First-principles data

Calculations on a neutral lanthanum self-interstitial in trigonal Rh2LaP2 (P3221) (30-atom cell, μi = μi(pure element)) with DFT-PBEsol yield a formation energy of 3.03 eV.
With DFT-HSE06, we obtain for a neutral potassium-site vacancy in rhombohedral Cu3K2RbAs2 (R-3m) (32-atom cell, μi = μi(pure element)) (remark: doubtful: it includes the strain energy of another functional's geometry) a formation energy of 2.10 eV.
With DFT (LDA), we obtain for a neutral C interstitial in CaAg6In6 (C2/m) (26-atom cell, from the pure elements) (remark: doubtful: it includes the strain energy of another functional's geometry) a formation energy of 3.34 eV.
Calculations on a neutral sodium-site vacancy in orthorhombic Na2CsH2F (Immm) (30-atom cell, μi = μi(pure element)) with DFT-HSE06 (remark: doubtful: it includes the strain energy of another functional's geometry) yield a formation energy of 3.32 eV.
With GAM, we obtain for a neutral cadmium-site vacancy (site 2 of 2) in orthorhombic Hg2Cd2MgS5 (Imm2) (30-atom cell, μi = μi(pure element)) (remark: doubtful: it includes the strain energy of another functional's geometry) a formation energy of 3.77 eV.
Calculations on a neutral gold-on-nickel antisite defect (site 2 of 3) in trigonal Sn5InAu3Ni3 (P3m1) (36-atom cell, μi = μi(pure element)) with mBEEF (remark: doubtful: it includes the strain energy of another functional's geometry) yield a formation energy of 0.25 eV.
With DFT-r2SCAN, we obtain for a neutral tellurium-on-selenium antisite defect in monoclinic BaTeSe2 (C2/c) (32-atom cell, μi = μi(pure element)) a formation energy of 0.42 eV.
With SevenNet-0 (machine-learned potential), we obtain for a neutral rhodium-on-gallium antisite defect (site 3 of 3) in tetragonal Ga4CuRh3Sr2 (P-4m2) (30-atom cell, μi = μi(pure element)) a formation energy of 1.50 eV.